Simulation summary

compound & space group & functional & field gradient Vzz (Co) [×10²¹ V/m²] & field gradient's asymmetry (Co) & quadrupole coupling size (Co) [MHz] & highest NQR line (Co) [MHz] \\
\hline
Mg2Co3O8 & P63mc & r²SCAN+U & -12.6 & 0.03 & 128 & 27.5 \\